Simulation summary

Within non-SCC DFTB+LJ (tight binding), the w-boron nitride(10-10) surface (space group P63mc, no. 186) (6.6 Å film) is found to have a surface energy σ of -1.95 J/m^2.
Within GGA-PBEsol, the Ti3CN2(10-10) surface (space group P-3m1, no. 164) (5.2 Å film) (remark: doubtful: it includes the strain energy of another functional's geometry) is found to have a surface energy σ of 3.31 J/m^2.
Within GGA-PBE, the neutral In vacancy (VIn) in InLiO (space group P4/mmm, no. 123) (24-atom cell) is found to have a DOS near E_F (about ±0.4 eV) of 0.208 states/eV per atom.
Within GGA-PBE, the scheelite-type hafnium(IV) silicate(001) surface (10.5 Å film) is found to have an electron affinity χ of 2.88 eV.
The neutral Pt vacancy (VPt) (site 1 of 2) in LaYPt4Si4 (space group Cmmm, no. 65) (30-atom cell, from the pure elements) was studied in GGA-PBEsol, where its defect formation enthalpy ΔH_f equals 3.26 eV.
Within Stillinger-Weber (force field), CdHgSSe (space group P3m1) is found to have a bulk elastic modulus of 57 GPa.
Within PBE0@PBE, the ordered Ge0.5Si0.5O2(100) surface (space group Pmn21, no. 31) (4.2 Å film) is found to have an electron affinity χ of 6.16 eV.
A thin film exposing the (0001) face of tantalum disilicide (about 11 Å thick, with Ti for the outermost Ta) was studied in GGA-PBE, where its WF equals 3.92 eV.
Within GGA-PBEsol, a Se-for-Cl substitution (SeCl) (next to 4 Cs and 2 Rb) in ordered Cs0.5Rb0.5Cl (space group P4/mmm, no. 123) (1 in 16) is found to have an a-axis length of 4.770 Å, a c of 6.756 Å, an average distance from the dopant site to its 6 nearest neighbors of 3.445 Å and a relative variation of the volume per atom of 0.803 %.
Within GGA-PBE, WMo2Si6 (space group C222, no. 21) (remark: doubtful) is found to have a Hill-averaged shear modulus G_H of 149.5 GPa, a Hill-averaged Young's modulus of 362.9 GPa and a Poisson's ratio (Hill) of 0.214.
The (001) surface of Mg2ZnSi2 (space group P2/c) (6.7 Å film) was studied in r²SCAN, where its WF equals 3.78 eV.
Within DFT-LDA, Co2Cu2In3Al3 (space group Pm, no. 6) (remark: doubtful: it includes the strain energy of another functional's geometry) is found to have an E_form of -0.19 eV atom⁻¹.
A Ga-for-Si substitution (GaSi) (site 1 of 5) in SnSi5C6 (space group Pm, no. 6) (1 in 10) was studied in DFT-LDA (remark: doubtful: it includes the strain energy of another functional's geometry), where its ΔE_sub equals 2.40 eV.
Within PET-OMat-S (machine-learned potential), the neutral Al vacancy (VAl) (next to 2 Al, 2 Ga and 8 Ti) in ordered TiGa0.25Al0.75 (space group Cmmm, no. 65) (32-atom cell, from the pure elements) is found to have a defect formation enthalpy ΔH_f of 2.40 eV.
Within GGA-PBE, the neutral Ni vacancy (VNi) in trinickel silicide (space group Pm-3m, no. 221) (32-atom cell) is found to have a mean outward displacement of first-shell atoms from the defect site of -0.036 Å and a maximum atomic displacement in the host lattice of 0.056 Å.
Within PET-MAD-S 1.6 (machine-learned potential), La2Au2SnAs (space group P-6m2) is found to have a volume per atom of 25.4 Å³ per atom.
The (101) surface of bct C (space group I4/mmm) (8.6 Å film, hydrogen-capped) was studied in GGA-PBE, where its ionization potential equals 3.06 eV.
Within r²SCAN, ScNbB2 (space group Pmn21) is found to have a DOS near E_F (about ±0.4 eV) of 0.499 states/eV per atom.
the 2H-carborundum(11-20) surface (space group P63mc, no. 186) (9.2 Å film, hydrogen-capped) was studied in HSE06@PBE, where its electron affinity χ equals 1.89 eV.
The (010) surface of HfCoNiSi2 (space group C2/m) (3.7 Å film) was studied in GGA-PBEsol, where its theoretical VBM–CBM gap equals 0.00 eV.
the CoAg(11-20) surface (space group P-6m2, no. 187) (6.8 Å film) was studied in GGA-PBE, where its ⟨d_NN⟩ equals 2.495 Å, its slab thickness between the outermost nuclei equals 5.849 Å and its minimum interatomic distance equals 2.245 Å.
A neutral O interstitial in InN (space group F-43m) (32-atom cell) was studied in GGA-PBEsol, where its maximum atomic displacement in the host lattice equals 0.569 Å.
Within HSE, an isolated sheet of GeSb2Se2Te2 (space group R3m, no. 160) (1 layer) is found to have a theoretical VBM–CBM gap of 0.77 eV.
A neutral Ga-on-P antisite (site 2 of 2) in Ga2PAs (space group R3m) (32-atom cell) was studied in DFT-LDA, where its net spin magnetisation per cell equals 0.000 μ_B and its largest atomic spin magnetic moment equals 0.000 μ_B.
ScGaAl2N4 (space group P-42m, no. 111) was studied in GGA-PBEsol, where its volume per atom equals 11.6 Å³ per atom.
Ti2HgSn (space group Pmmm, no. 47) was studied in PET-OMat-S (machine-learned potential), where its volume per atom equals 19.1 Å³ per atom.
InGa4As4Sb (space group R3m, no. 160) was studied in GGA-PBEsol (remark: without LO-TO splitting), where its top zone-centre optical mode equals 256 1/cm.
A thin film exposing the (010) face of titanium monosilicide (about 8 Å thick) was studied in GGA-PBE, where its DOS near E_F (about ±0.2 eV) equals 0.848 states/eV per atom.
Within RPBE+D3, Bi4Sb3As (space group R3m) (remark: doubtful: it includes the strain energy of another functional's geometry) is found to have a mixing energy relative to BiSb and BiAs in the R3m structure of 14.01 meV per atom.
Within HSE, TaCl4 (space group C2/m) is found to have a theoretical VBM–CBM gap of 2.09 eV.
A neutral Hf interstitial (Hf_i) in Hf3Ge2 (space group P4/mbm, no. 127) (40-atom cell, Ge-rich) was studied in r²SCAN, where its defect formation enthalpy ΔH_f equals 6.42 eV.
An isolated sheet of AlBP2 was studied in PBE+D4, where its mean in-plane stiffness (2D Young's modulus) equals 84.99 N/m.